Q: What does r²SCAN ΔSCF give for an O atom (bonded to 2 Hf at 2.01 to 2.04 Å and 1 Ti at 2.14 Å; 3.0 Å from the defect's centre; 2.1 Å into the monoclinic HfO2(010) from the electrode's outer plane) at Al on Hf's site (3.3 Å into the monoclinic HfO2(010) from the electrode's outer plane) in a stack of (010)-oriented monoclinic HfO2 between two (001)-oriented TiN electrodes (remark: atoms' shifts narrowly missed their lab check; one small model of the interface; the stack has a lower, rebuilt form; the shift's zero is unsure by a few tenths of an eV)?
A: The O 1s binding energy shift referenced to the average in defect-free monoclinic HfO2(010) at 3–5.5 Å from the metal is -0.52 eV.

Task: estimate the binary-encounter-Bethe (BEB) theory on Hartree-Fock orbitals with an ωB97M-V threshold result for gaseous BEt2 (name: diethylboron) (remark: this method missed its lab check).
Answer: maximum total electron-impact ionization cross section 13.4 Å²

Q: What does r²SCAN give for cleavage through a sheet of Sn on Al sites in the (10-10) plane of AlN in P63mc (wurtzite structure, 1.62 Sn per nm² or 1 per 4 primitive cells of the plane, neutral cell, cut between atomic planes 1.79 Å apart, with Al and N outermost on both sides)?
A: The decohesion stress at 0.25 Å opening without atomic relaxation is 33.8 GPa, the decohesion stress at 0.45 Å opening without atomic relaxation is 39.1 GPa, the decohesion stress at 0.65 Å opening without atomic relaxation is 37.0 GPa, the decohesion stress at 0.9 Å opening without atomic relaxation is 30.6 GPa, the decohesion stress at 1.4 Å opening without atomic relaxation is 17.0 GPa and the decohesion stress at 2.2 Å opening without atomic relaxation is 5.29 GPa.

Q: What does HSE06 on r²SCAN geometries give for an O atom (bonded to 2 In and 2 Zn; 2.60 Å from the defect) at interstitial H (charge -1; as a hydroxyl; nearest metals Zn at 2.4 Å, Zn at 2.4 Å, Zn at 2.5 Å, Zn at 2.8 Å and In at 2.9 Å) in In-Ga-Zn oxide (amorphous, 1:1:2 metal atomic ratio) (remark: such values missed their lab check; a learned potential made the glass; it may ionize in a larger cell; metals trap two of the electrons, and in HSE06 such forms are almost never as stable as charge +1; includes a lasting rearrangement of the glass)?
A: The electric quadrupole coupling constant C_Q of the O-17 nucleus is 2.63 MHz.

Task: estimate the r²SCAN result for Be incorporated on the Ni sublattice (Be_Ni) in NiAl in Pm-3m, no. 221.
Answer: net Bader charge of beryllium 0.15 e, magnetic moment on the Be atom 0 μ_B, relaxation volume -0.2 Å³, shortest Be-Al interatomic distance 2.50 angstrom and shortest Be-Ni interatomic distance 2.84 angstrom

Q: What does HSE06 + one-dimensional multiphonon theory give for the Mg–vacancy complex (Mg_In–V_In) in c-In2O3 (at In sites with 6 O neighbors (average 2.18 Å) and 6 O neighbors (average 2.19 Å), spin moment 4 μB in the +2 charge state and 3 μB in the +1 charge state) (remark: the same atoms are lower as another defect; from an extrapolated curve; other routes probably dominate; such values missed their lab check badly, and real capture can be far faster)?
A: The electron capture cross-section σ_n at 300 K via direct multiphonon emission, defect charge q = +2 before capture is 1.1e-17 cm², the electron capture cross-section σ_n at 150 K via direct multiphonon emission, defect charge q = +2 before capture is 1.4e-18 cm², the electron capture cross-section σ_n at 450 K via direct multiphonon emission, defect charge q = +2 before capture is 5e-17 cm², the electron capture coefficient C_n at 300 K by direct multiphonon capture, initial charge state +2 is 2.8e-10 cm³/s and the E_σ for electron capture near 300 K, initial charge state q = +2 is 0.10 eV.

Task: estimate the B2GP-PLYP-D3(BJ)//ωB97X-D3(BJ) result for gaseous As(NH2)(OtBu)2 (name: aminobis(tert-butoxy)arsine) (remark: not checked against measurements).
Answer: VIE 8.69 eV and adiabatic ionisation potential (AIP) 8.05 eV

Task: estimate the PBE0-D3(BJ)/SMD//B3LYP-D4 result for acid hydrolysis of the Si–C bond in the low-k organosilicate cluster model Si(OH)3-CH3 by aqueous H3O⁺ (no additional explicit waters, 1 M etchant, direct pathway without adduct formation) (remark: this method missed its lab check; a structure keeps a stray imaginary mode; with so few waters the barrier may be far off).
Answer: Gibbs energy of activation at 25 °C taken as the largest increase from the reactants or any preceding minimum 127.0 kJ mol⁻¹ and log10 of the pseudo-first-order Eyring rate constant per bond in s⁻¹ at 25 °C and 1 mol/L etchant -9.5

Q: What does PBEsol on HSE06 geometries give for S on C's site next to vanadium (V, which isn't a vacancy) on Si's site in 4H-SiC in P63mc (4H polytype, charge +2, spin 1/2, on the quasi-cubic site of C and the quasi-cubic site of Si, about Cs symmetry, nucleus: S with 3 Si at 2.19 to 2.20 Å and 1 V at 2.38 Å, part of the defect, 2.38 Å from the atom with the most spin)?
A: The ³³S NQCC is 3.65 MHz and the net spin within the atom's Voronoi cell is 0.013 electrons.

Q: What does PBEsol give for polar orthorhombic (Pca21) ZrO2 with Lu on 6.25% of the cation sites and compensating vacancies on 1.56% of the O sites ((111) film at +2% biaxial strain, one quasi-random Zr30Lu2O63 cell, uniform polarization reversal with oxygen crossing the cation planes, through Pbcm) (remark: not checked against measurements)?
A: The polarization reversal barrier is 152.1 meV per formula unit, the end-point energy difference of the switching path (final minus initial) at fixed dopant arrangement is -3.5 meV per formula unit and the spontaneous polarisation along c, taken as half the switched charge is 69.9 μC/cm2.

Q: What does HSE06 give for interstitial H near the Si(111)/SiO2 interface (9.0 Å into the Si from interface 2, bonded to 2 Si at charge +1, bonded to 1 Si at charge -1) (remark: one site in one model; a metastable level; this method missed its lab check)?
A: The ε_vert(0→+1) − E_V(Si) is 0.87 eV, the reorganisation energy released in charge state +1 after vertical charge transition from 0 is 0.06 eV and the mass-weighted distortion ΔQ (+1/0) is 0.8 amu^½ Å.

Task: estimate the HISS result for near-interfacial V_O defect containing 2 added H atoms, a-La2O3 on a-SiO2 (z = 1.6 Å into amorphous SiO2, with z = 0 at interface 1) (remark: one site in one model; the defect moves or rebonds away from this site; the passivant doesn't stay bonded at the defect; its depth differs with its charge; not checked against measurements).
Answer: E_bind(2 H) referenced to free atoms, positive for binding, q = +2 for both initial and final states 4.79 eV

Q: What does r²SCAN on HSE06 geometries give for the Zr–O complex (Zr_Si–O_i) in α-quartz SiO2 (charge -1, spin 1/2, about C1 symmetry, nucleus: Si with 5 O at 1.66 to 1.79 Å, 1.79 Å from the atom with the most spin)?
A: The net spin within the atom's Voronoi cell is -0.012 electrons.

Task: estimate the DD-PBE0 on r²SCAN geometries result for Zr_i in a-SiCN:H ([H] = 39 at.%) (total charge 0, sample mean over the set of cells) (remark: not checked against measurements; the glass is a bond-switching model; a lower path may be missing).
Answer: migration barrier over 10 Å from the lowest-energy site 5.64 eV

Task: estimate the PBEsol result for the band of the symmetric Hf-N stretch of N bonded to two C and Hf (mixed with the rock of CH3 bonded to N; symmetric N-C stretch of CH3 bonded to N; one mode per cell) at the reacting site after the step Ge-H* + Hf(NMe2)4 → Ge-Hf(NMe2)3* + HNMe2 on Ge(100)-(2×1):H with one H bonded to each Ge of every dimer (lateral cell size 1.3 nm²) (remark: the product may have lower forms).
Answer: ω_harm 524 1/cm

Q: What does r²SCAN give for the S–Si complex (S_N–Si_B) in zinc-blende BN (charge 0, Cs symmetry, atom: the defect's Si, with 3 N, 1 B and 1 S as neighbours) (remark: may depend on the cell's size and k-points)?
A: The Einstein wavenumber ν̃_E in the stiffest direction with the remaining atoms held fixed is 701 1/cm, the Einstein wavenumber along the intermediate principal axis (all other atoms fixed) is 623 1/cm and the lowest principal Einstein frequency of the atom with the rest of the lattice held fixed is 598 1/cm.